First-principles data

SnSrSeTe in Pmm2, no. 25 was studied in r²SCAN, where its harmonic average of the effective mass of holes over crystal directions equals 0.130 m_e.

Within BEEF-vdW, PtSrSeO6 in P312, no. 149 is found to have a harmonic average of the effective mass of holes over crystal directions of 4.072 m_e, a Voigt–Reuss–Hill shear modulus of 47.93 GPa, a polycrystalline Young's modulus (Hill) of 124.1 GPa, an elastic constant C11 of 218.5 GPa and an elastic constant C12 of 103.7 GPa.

LaAcRb2Se4 in P2/m, no. 10 was studied in r²SCAN, where its harmonic average of the effective mass of holes over crystal directions equals 0.671 m_e.

ordered BaYAgSe0.5S2.5 in Cm, no. 8 was studied in PBEsol, where its harmonic average of the effective mass of holes over crystal directions equals 0.474 m_e, its Voigt–Reuss–Hill shear modulus equals 29.37 GPa, its polycrystalline Young's modulus (Hill) equals 75.95 GPa, its Poisson's ratio from the Hill-averaged bulk and shear moduli equals 0.293 and its polycrystalline longitudinal sound velocity equals 4.393 km/s.

Within PBEsol, ordered Rb0.5K0.5Sr0.75Ca0.25Bi in Fmm2, no. 42 (remark: doubtful) is found to have a harmonic average of the effective mass of holes over crystal directions of 0.962 m_e.

Within LDA, TaCs2OBr4Cl in I4mm, no. 107 (remark: doubtful) is found to have a harmonic average of the effective mass of holes over crystal directions of 0.820 m_e.

CdZnAl4O8 in F-43m was studied in r²SCAN (remark: doubtful), where its harmonic average of the effective mass of holes over crystal directions equals 0.949 m_e.

Within r2SCAN+D4, AlSr3PO3 in P6_3/mmc, no. 194 (remark: doubtful) is found to have a harmonic average of the effective mass of holes over crystal directions of 1.094 m_e.